- 2H-MoS2 (P63/mmc), interstitial P: DFT-HSE06 (remark: a lower state may be missing; this method missed its lab check on levels) classical barrier to nonradiative capture (electron capture at charge 0) 3.34 eV